- otherwise chlorine-covered silicon (001)-(2×1) surface with SB steps in the rebonded configuration, reaction CH3* + H* → CH4(g) (recombinative desorption) at two neighbouring rebonded atoms at a step's foot (Si-CH3 and Si-H), surface supercell of 4.73 nm²: RPBE//r2SCAN+rVV10 (remark: r2SCAN+rVV10 missed its lab check on barriers; a state with two lone dangling bonds may have a lower, spin-polarized form) activation barrier 2.82 eV, reverse barrier (from the adsorbed products) 0.88 eV
- a-Si$_3$N$_4$ with an areal density of 4.3 per nm² for NH$_2$ and 4.3 per nm² for NH, reaction PhCOOH → C7H5O2* + H* (by O-H scission, opening one of the surface's Si-N bonds; PhCOOH = benzoic acid), supercell area of 1.16 nm²: HSE06-D3(BJ)//r2SCAN+rVV10 (remark: r2SCAN+rVV10 missed its lab check on barriers; its edge-sharing tetrahedra may be unusually reactive; one patch of a glass that a learned potential made; the saddle covers only part of the step; the slab has a lower form) activation barrier (from the adsorbed state) 0.53 eV, transition-state energy (relative to the separated reactants) -0.71 eV
- methylated a-SiO$_2$ (SiOCH model) with 2.8 Si-CH$_3$ and 1.4 OH per nm², reaction BuPO3H2 → O2P(OH)Bu* + H* (by O-H scission, opening one of the surface's Si-O bonds; BuPO3H2 = butylphosphonic acid), supercell area of 1.45 nm²: rev-vdW-DF2//r2SCAN+rVV10 (remark: r2SCAN+rVV10 missed its lab check on barriers; a lower path may exist; one patch of a glass that a learned potential made; the slab may have a lower form) activation barrier (from the adsorbed state) 1.55 eV, transition-state energy (relative to the separated reactants) 0.36 eV
- monoclinic HfO$_2$(001) with a bridging hydroxyl coverage of 7.6 OH/nm², reaction O-Hf(NMe2)3* + H2O → O-Hf(NMe2)2(OH)* + HNMe2 (co-reactant's ligand exchange; following O-H* + Hf(NMe2)4 → O-Hf(NMe2)3* + HNMe2; the grafted Hf is bonded to two O and one OH of the surface), surface supercell of 1.06 nm²: RPBE//r2SCAN+rVV10 (remark: r2SCAN+rVV10 missed its lab check on barriers) activation barrier (from an intermediate) 0.28 eV, transition-state energy (relative to the separated reactants) -0.05 eV, reverse barrier (from an intermediate) 0.64 eV, overall barrier (largest rise from any state to a later one, desorption included) 0.28 eV
- Si(001) surface with a 2×1 surface unit cell and H termination, reaction SiH4(g) + H* → SiH3* + H2(g) (exchange with a surface group; the two bonds swap partners) at a surface Ge atom next to Ge, surface supercell of 2.36 nm²: rev-vdW-DF2//r2SCAN+rVV10 (remark: not checked against measurements) activation barrier (from the adsorbed state) 2.27 eV, transition-state energy (relative to the separated reactants) 2.08 eV, reverse barrier (from the adsorbed products) 2.44 eV, overall barrier (largest rise from any state to a later one, desorption included) 2.27 eV